Calculated properties

DFT-HSE06 run on SrBaFr2F6 (space group Fm-3m), -1% biaxial strain in the (111) plane finished: calculated direct band gap = 7.440 eV, E_strained − E_unstrained = 0.723 meV atom⁻¹, average in-plane stress (tensile positive) = -0.484 GPa
sX-LDA run on Zn2BeSe3 (space group P3m1) finished: calculated VBM–CBM gap = 2.86 eV
PET-OMAD-S (machine-learned potential) run on RhPTe (space group P213) finished: isotropic aggregate VP = 5.508 km/s, speed of sound (shear waves, polycrystal) = 3.109 km/s, Debye temperature from elastic constants = 391.6 K
DFT-PBEsol run on RhSrGe3 (space group I4mm) finished: C33 = 151.8 GPa, C44 = 40.61 GPa, ħω_p (directional average) = 4.179 eV, bare in-plane plasma frequency ωp,ab = 3.913 eV, c-axis Drude plasma frequency = 4.665 eV, product of resistivity and electron mean free path, averaged over directions = 18.31 10⁻¹⁶ Ω m²
r²SCAN+D3(BJ) run on AlSBr (space group C2/m) finished: lowest zone-center optical phonon frequency (negative if imaginary) = 45.65 cm-1
HSE03 run on Ir2CdAl (space group P4/mmm) finished: volume per atom = 14.9 Å3/atom
HSEsol run on Ru2Ni (space group P-3m1), on the lattice of NiCu2 finished: average DOS within approximately ±0.2 eV of the Fermi level = 0.931 states/eV per atom, Fermi-surface average of vF = 5.340 10⁵ m/s
r²SCAN+SOC run on Ba4SrAu2S7O (space group Cm), +1.5% biaxial strain in the (100) plane finished: calculated direct band gap = 0.596 eV
PET-OMat-S (machine-learned potential) run on MnMo3 (space group Cmmm) finished: volume per atom = 14.7 Å3/atom
DFT (LDA) run on HfPSe (space group Immm) finished: ΔHf = -1.22 eV per atom
DFT-PBEsol run on ScIn2GaN4 (space group Pmm2) finished: lowest zone-center optical phonon frequency (negative if imaginary) = -106.1 cm-1
DFT-HSE06 run on AlIn3Sb2As2 (space group R3m), -2.4% biaxial strain in the (0001) plane finished: average DOS within approximately ±0.2 eV of the Fermi level = 0.023 states/eV per atom, E_strained − E_unstrained = 12.38 meV atom⁻¹, average in-plane stress (tensile positive) = -2.823 GPa
PET-OMAD-S (machine-learned potential) run on Pb2BO3Br (space group P321) finished: volume per atom = 20.4 Å3/atom
PBEsol+DMFT run on Ti2Hf2CN3 (space group P-3m1) finished: highest long-lived on-site d-electron moment in the paramagnetic (PM) phase = 0.073 μB, largest instantaneous d-electron local moment = 1.407 μB, quasiparticle mass enhancement 1/Z = 1.090
DFT-PBEsol run on Nb2N (space group R-3m) (remark: without LO-TO splitting) finished: highest-frequency Γ mode without LO–TO splitting = 548 cm-1
DFT-HSE06 run on Ba2CaTaS6 (space group C2/m) finished: calculated VBM–CBM gap = 0.00 eV
HISS run on Ga2Al3Sb2As3 (space group Cm), +1% biaxial strain in the (001) plane finished: calculated VBM–CBM gap = 1.72 eV
DFT-PBEsol run on CuRhCa2N (space group P4/mmm) finished: average DOS within approximately ±0.2 eV of the Fermi level = 0.407 states/eV per atom, Hill-averaged shear modulus GH = 44.91 GPa, Hill-averaged Young's modulus = 114.3 GPa, C11 = 134.7 GPa, C12 = 20.16 GPa, C13 = 43.85 GPa
DFT (LDA) run on beta1-AlCu3, +1.5% uniaxial strain along [111] finished: average DOS within approximately ±0.2 eV of the Fermi level = 0.267 states/eV per atom, Fermi-surface average of vF = 11.77 10⁵ m/s
DFT-r2SCAN run on GaPt2Zr2Sb (space group I-42d) finished: hole eff. mass (directional harmonic avg.) = 0.526 m_e
DFT-PBEsol run on Ca2ThTe3S (space group Amm2) finished: ⟨ε∞⟩ = 6.984, polarization-averaged long-wavelength refractive index = 2.643
DFT-r2SCAN run on MgSe2 (space group R-3m), +2.4% biaxial strain in the (0001) plane finished: volume per atom = 25.8 Å3/atom
DFT-PBEsol run on AlCu4Mg3 (space group P4/mmm) finished: lowest zone-center optical phonon frequency (negative if imaginary) = 88.19 cm-1, phonon resistivity ρph perpendicular to c at T = 300 K = 5.970 uOhm cm, phonon-limited electrical resistivity ρc at 300 K = 6.867 uOhm cm, electron-phonon interaction constant lambda = 0.311, electronic MFP λe (T = 300 K) = 16.80 nm
DFT-HSE06 run on InMn (space group P6/mmm), +2% uniaxial strain along [11-20] finished: total magnetic moment per atom = 2.02 μ_B/atom
DFT-r2SCAN run on HfTi2SiC4 (space group P3m1), +1.6% biaxial strain in the (0001) plane, other dimensions held (remark: doubtful) finished: static dielectric constant = 22.7
DFT-HSE06 run on Mg4RbSb3 (space group P4/mmm) finished: electron effective mass = 0.36 m_e
r²SCAN+D3(BJ)-ATM run on AlInCu2S4 (space group I-42m) (remark: doubtful) finished: static dielectric constant = 9.4
PBEsol+D3(BJ) run on BaKSb (space group F-43m) finished: calculated direct band gap = 1.275 eV
PET-MAD-S 1.6 (machine-learned potential) run on LiCu3 (space group Pmm2) finished: Hill-averaged shear modulus GH = 39.29 GPa, Hill-averaged Young's modulus = 104.0 GPa, Poisson's ratio from the Hill-averaged bulk and shear moduli = 0.324, isotropic aggregate VP = 4.619 km/s, speed of sound (shear waves, polycrystal) = 2.358 km/s, Debye temperature from elastic constants = 347.4 K
vdW-DF-cx run on RuRh2 (space group Immm) finished: volume per atom = 13.6 Å3/atom
DFT-PBEsol run on Zn8PdPt (space group P4/m) finished: bulk modulus K = 132 GPa
MACE-MPA-0 (machine-learned potential) run on SnHf3Zn4O12 (space group P-1) finished: Hill-averaged shear modulus GH = 82.98 GPa, Hill-averaged Young's modulus = 214.7 GPa, highest Γ-point phonon frequency of the simulation cell = 733.0 cm-1, Poisson's ratio from the Hill-averaged bulk and shear moduli = 0.293, isotropic aggregate VP = 5.965 km/s, speed of sound (shear waves, polycrystal) = 3.225 km/s